First-principles data

crystal, space group, system, measured, functional, remark, result
BaSr2Hg4, #71, -, -, PBEsol, -, V/N 32 Å³/atom
Ti3NiTe6, #148, -, -, r2SCAN, -, "single-crystal elastic constant C33 86.45 GPa; single-crystal elastic constant C44 34.30 GPa; polycrystalline Poisson's ratio ν (Hill average) 0.245; longitudinal wave velocity of the polycrystalline aggregate 3.817 km/s; speed of sound (shear waves, polycrystal) 2.218 km/s; Debye temperature (elastic) 253.2 K"
Na3MoO4, #121, in the Na3CrO4 lattice, -, PBEsol, -, density of states N(E) averaged over approximately EF ± 0.2 eV 0.306 states/eV per atom; spin polarization near the Fermi level 73.94 %; largest local magnetic moment (spin contribution) 0.618 Bohr magnetons
Mg4MnSTe4, #82, -, -, PET-OMat-S (machine-learned potential), without LO-TO splitting, maximum zone-center phonon frequency (no LO-TO splitting) 299 1/cm
titanium mononitride (TiN), #187, in the MoN lattice, "unstrained TiN (Fm-3m): Poisson's ratio 0.22 (ceramic), longitudinal speed of sound 9.4 km/s (Brillouin scattering), transverse speed of sound 5.72 km/s (Brillouin scattering); unstrained TiN (rock-salt (B1), Fm-3m): Debye temperature 636 K", SevenNet-l3i5 (machine-learned potential), -, "single-crystal elastic constant C44 67.31 GPa; polycrystalline Poisson's ratio ν (Hill average) 0.245; longitudinal wave velocity of the polycrystalline aggregate 9.031 km/s; speed of sound (shear waves, polycrystal) 5.251 km/s; Debye temperature (elastic) 797.5 K"
Mg2Ga2Sn3, #2, -, -, HSE06, -, V/N 24 Å³/atom
carbon ditelluride (CTe2), #136, at p = 1.5 GPa, -, optB88-vdW, -, "calculated direct gap Eg,dir 1.141 eV"
Ni3Au2Zn3, #115, +1.5% [001] uniaxial strain, -, CHGNet 0.3.0 (machine-learned potential), -, V/N 14 Å³/atom